Cs1 Te4 Tl1 Y2 (space group P63/mmc) by r2SCAN+rVV10 -> magnetization M 0.00 μB/atom